{"compound": "Ag₂MgGeSSe₃", "space_group": "No. 8", "method": "DFT-PBEsol", "θD^el [K]": 200.2}
{"compound": "LaYCuZn", "space_group": "P4mm", "method": "hybrid DFT (HSE06)", "θD^el [K]": 241.2}
{"compound": "ordered In₀.₅Ga₀.₂₅Al₀.₂₅Sb", "space_group": "No. 38", "method": "DFT-PBEsol", "θD^el [K]": 222.1}
{"compound": "AlAsS₃Se", "space_group": "No. 1", "method": "DFT-PBEsol", "θD^el [K]": 225.2}
{"compound": "AlAg₂Cu", "space_group": "No. 139", "method": "hybrid DFT (HSE06)", "remark": "doubtful: it relaxed to a cell whose proportions differ from the given one's by over 8%", "θD^el [K]": 243.2}
{"compound": "ordered Ba₀.₂₅Sr₀.₇₅S", "space_group": "No. 123", "method": "DFT (LDA)", "θD^el [K]": 316.7}
{"compound": "PdPtRu₂", "space_group": "No. 123", "method": "DFT-PBEsol", "θD^el [K]": 428.6}
{"compound": "ZrTa3O6", "space_group": "R-3", "method": "DFT-PBEsol", "θD^el [K]": 376.6}
{"compound": "Ti2NiAg", "space_group": "P4mm", "method": "DFT-PBEsol", "θD^el [K]": 383.1}
{"compound": "Mg2CuAlSe4", "space_group": "I-42m", "method": "SOGGA", "θD^el [K]": 251.8}
{"compound": "RuMoTaTi", "space_group": "No. 99", "method": "DFT-PBEsol", "θD^el [K]": 373.4}
{"compound": "NiSiGe", "space_group": "No. 216", "method": "optPBE-vdW", "θD^el [K]": 323.4}
{"compound": "TiSn3C4", "space_group": "R3m", "method": "DFT-PBEsol", "θD^el [K]": 454.5}
{"compound": "Ta2NbRh", "space_group": "P4/mmm", "method": "DFT-PBEsol", "θD^el [K]": 317.0}
{"compound": "HfLaBa₂O₆", "space_group": "No. 12", "method": "DFT-PBEsol", "θD^el [K]": 326.4}
{"compound": "VScO₄", "space_group": "No. 63", "method": "DFT-PBEsol", "θD^el [K]": 525.3}
{"compound": "ordered Cs₀.₅K₀.₅Br₀.₅I₀.₅", "space_group": "No. 160", "method": "DFT-PBEsol", "θD^el [K]": 120.2}
{"compound": "SrAuSb", "space_group": "P-6m2", "method": "hybrid DFT (HSE06)", "θD^el [K]": 201.0}
{"compound": "Ba₃S₂Te", "space_group": "No. 164", "method": "DFT-PBEsol", "θD^el [K]": 220.9}
{"compound": "TiSc₂GeO₇", "space_group": "No. 8", "method": "DFT (r2SCAN)", "θD^el [K]": 547.1}
{"compound": "NbHf₃N₄", "space_group": "No. 25", "method": "DFT-PBEsol", "θD^el [K]": 533.4}
{"compound": "rammelsbergite (NiAs₂)", "method": "DFT-PBEsol", "θD^el [K]": 376.6}
{"compound": "AgSc₃Lu₂Se₈", "space_group": "No. 160", "method": "DFT-PBEsol", "θD^el [K]": 184.6}
{"compound": "LuH2Se2Cl", "space_group": "P21/m", "method": "DFT-PBEsol", "θD^el [K]": 151.1}